{"compound": "gaseous HOI", "system": "name: hypoiodous acid", "method": "ωB97M-V//ωB97X-D3(BJ)", "remark": "not checked against measurements; spin-contaminated", "vertical electron detachment energy of the anion [eV]": 2.93}